Computed values

compound; symmetry; system; functional; γ_surf [J/m^2]
Mg4 Sr3 Y1; P4/mmm, No. 123; (101) surface plane, a half-occupied layer of Y termination above Mg; r²SCAN; 0.71
Ta3ZnN; Cmcm; (010) surface, ending in Zn over 2 Ta; r²SCAN; 2.64
K1 Na1 Nb1 Nd1 O5; P4/nmm, No. 129; (001) surface plane, a half-occupied layer of K termination above O; r²SCAN; 0.63
O5 Ta2; Pbam, No. 55; (100) surface plane, O termination above Ta; r²SCAN; 0.33
ordered Sb₂Se₂.₂₅S₀.₇₅; P1̄, No. 2; (012) surface plane, SeS termination above 4 Sb; r²SCAN+rVV10; 0.28
Co3 Ga2 Mn1; Cmmm, No. 65; (010) surface plane, Co termination above Ga; r²SCAN; 1.50
orthorhombic Ca2Si; Pnma; (101) surface, ending in CaSi over Ca; r²SCAN; 0.89
O4 V1 W1; Cmmm, No. 65; (010) surface plane, O termination above VWO₂; r²SCAN; 0.92